Computed values

PdAuIn2, (110) slab, ca. 12 Å thick, outermost indium exchanged for copper by DFT-PBEsol => mean distance to the nearest neighbour 2.624 Å, height between the outermost atoms 9.243 Å, distance from a replaced site to the nearest atom of the rest of the film 2.583 Å
Zn4Te3Se in I4mm, No. 107 by r2SCAN+rVV10+SOC => volume 26.4 Å³/atom
(100)-oriented In4GaP5 surface in I-4, No. 82, 18.3-Å-thick slab by DFT-PBEsol => theoretical band gap 0.97 eV [experimental value: bulk Ga0.2In0.8P (alloy, F-43m): band gap 1.54 eV (single crystal, 300 K, direct, absorption)]
Ta4MoCr in P4/mmm, No. 123 by PET-OMat-S (machine-learned potential) => lowest optical phonon at the zone centre (negative if imaginary) 45.55 cm⁻¹
SrCaPd2CuGe3 in P1, No. 1 by DFT-r2SCAN => mean distance from Sr to its 14 nearest neighbours 3.299 Å
Ga6Al2N5As3 in P1, No. 1, neutral hydrogen interstitial defect, 32-atom supercell, elemental reference states by PET-OMat-S (machine-learned potential) => formation energy 0.28 eV
(101)-oriented PtAu4 surface in I4/m, No. 87, 6.9-Å-thick slab by DFT-r2SCAN => density of states within about 0.2 eV of the Fermi level 0.321 states/eV per atom
Li3MoO3F3 in R3, No. 146, neutral oxygen vacancy, 40-atom supercell by DFT-HSE06 => theoretical widest gap near the Fermi level 3.677 eV, theoretical gap between filled and empty levels 1.752 eV
(10-10)-oriented In2PSb surface in P-3m1, No. 164, 3.4-Å-thick slab by HISS => theoretical band gap 0.00 eV
(100)-oriented La3B2N4 surface in Immm, No. 71, 3.6-Å-thick slab by r2SCAN+SOC => work function 2.60 eV
Chevrel-phase Mo6TlS8, chlorine incorporated on the sulfur sublattice (3-fold site), substituted fraction x = 1/16 by DFT-r2SCAN => density of states within about 0.4 eV of the Fermi level 0.546 states/eV per atom
Ca2Pd4InSn in P-3m1, (10-10) surface, 3.9 Å film by DFT-PBEsol (remark: doubtful) => density of states within about 0.2 eV of the Fermi level 0.679 states/eV per atom